| Formula | Space group | Case | Method | Remark | Result |
|---|---|---|---|---|---|
| InNbO₄ (indium niobate) | C2/m | - | DFT-HSE06 | - | shortest distance between two atoms 1.787 Å |
| (010)-oriented AlGa₄P₃Sb₂ surface | Cm | 4.0 Å thick | DFT-HSE06 | - | electron affinity 3.45 eV |
| VMg₂O₃ | Immm | - | B3PW91 | - | computed widest gap near the Fermi level 3.532 eV; computed gap between filled and empty levels 3.532 eV; largest spin moment on one atom 2.564 μB |
| In₂CuS₂Se₂ | C2 | neutral missing sulfur atom (v_{S}), relative to the pure elements, supercell of 35 atoms | DFT-r2SCAN | - | formation energy 1.11 eV |
| GaPtSc | Pnma | - | PET-MAD-S 1.6 (machine-learned potential) | - | formation energy -1.17 eV/atom |
| TaAlSi | P3212 | (0001) surface, 13.5 Å film | MS-B86bl | - | density of states within about 0.2 eV of the Fermi level 0.485 states/eV per atom |
| CsCrTe2 | R3m | neutral Te-on-Cr antisite, 28-atom cell | PBEsol+DMFT | - | largest lasting moment of a d shell in the paramagnet 3.616 μB; largest instantaneous moment of a d shell 3.790 μB |
| (100)-oriented BiPd₈Pt₂ surface | C2/m | 13.8 Å thick | HSEsol | doubtful: it includes the strain energy of another functional's geometry | surface energy 2.13 J/m2 |
| Cs3Li3As2 | R-3m | neutral Cs vacancy (18-fold site), 32-atom cell | PBEsol+D3(BJ) | doubtful | net spin moment of the cell 0.114 μB; largest spin moment on one atom 0.005 μB |
| (100)-oriented Bi₂Mg₄N surface | I4/mmm | 4.3 Å thick | DFT-PBEsol | doubtful | work function 4.24 eV |
| Ta2S3 | - | (110) film, about 11 Å thick, with Nb for the outermost Ta | DFT-PBEsol | - | electron affinity 3.02 eV |
| TaLaBa₂O₆ | R3̄ | cesium dopant on a barium site (Cs_{Ba}), with 25% cesium | DFT-r2SCAN | - | lattice constant a 6.183 Å; lattice constant c 14.95 Å; mean distance from the doped site to its 3 nearest neighbours 3.007 Å; change in volume per atom 1.845 % |